Task: estimate the hybrid DFT (HSE06) result for Al4TeS3Se2 [No. 8] (remark: doubtful: it includes the strain energy of another functional's geometry).
Answer: mixing energy relative to Al2S2Se and Al2Te2Se in the I41md structure 8.006 meV/atom